Compound  Space group  System  Method  Remark  (1+/0) charge transition level above the VBM [eV]  Rate of change with pressure of E_T − E_V for the (+1/0) level [meV/GPa]  Pressure coefficient of the (+1/0) transition level relative to the conduction band, as depth below the CBM [meV/GPa]
monoclinic HfO2  P21/c  In on Hf's site next to Nb on Hf's site, in its lowest form at each charge  HSEsol  not checked against measurements  0.34  4  8